Hf4InGaN2 (space group Pmmn) by r²SCAN -> elastic shear modulus 101 GPa, Young's modulus 251 GPa
Ba3(P2S6)S (space group P63) by r2SCAN+rVV10 -> volumetric mass density 3.23 g cm⁻³, decomposition energy (negative if stable) 193 meV per atom, cohesive energy of the solid 4.33 eV atom⁻¹
CsAlF4 (space group P4/mbm) by r2SCAN+rVV10 -> magnetic moment per atom 0.00 μB/atom
HfV(PO4)3 (space group R-3), (01-12) surface by r²SCAN -> ionization potential 8.63 eV
Ag2SiTe3 (space group Cc) by HSE06 -> V/N 30.6 Å3/atom
Ti3N2F2 (space group R-3m) by r²SCAN (remark: the magnetic order is undecided) -> magnetic moment per atom 0.17 μB/atom
Sc3Hf4Co4Cu3Sn3Sb4(170) surface (space group Imm2), no spin by r²SCAN (remark: may be polar) -> specific surface energy 1.82 J/m²
Li7BiSe2 (space group C2/m) by HSE06 -> calculated minimum direct energy gap 2.13 eV, calculated E_gap with SO coupling 1.37 eV
LiLaMo6Se6S2 (space group P1) by r2SCAN+rVV10 -> calculated Eg 0.98 eV
double perovskite La2MgSnO6 by r²SCAN -> volumetric mass density 6.59 g cm⁻³, decomposition energy (negative if stable) 21 meV per atom, cohesive energy of the solid 6.04 eV atom⁻¹
Tl2Ga2SiSe6 (space group I4/mcm) by HSE06 -> calculated Eg 1.89 eV
Ta4PtZn2 (space group Immm) by r²SCAN -> V/N 16.4 Å3/atom
Na2Y2B2TeO10 (space group P21/c) by r²SCAN -> ΔHf -2.65 eV atom⁻¹
Pd(SeO3)2 (space group P21/c) by r2SCAN+rVV10 -> magnetic moment per atom 0.00 μB/atom
ThHf2S6 (space group P-31m) by DD-RSH-CAM with spin-orbit coupling -> calculated excess of the smallest direct bandgap over the fundamental bandgap at the DD-RSH-CAM level 0.44 eV
W24N47Cl (space group P1), gap: own, wavelength: 1000, thickness: 500 by r2SCAN with independent particles and r2SCANh's gap, where absorption reaches 1 per μm (remark: by direct transitions alone, 0.39 eV above the indirect gap) -> photon energy at α = 1 × 10⁴ cm⁻¹ 1.41 eV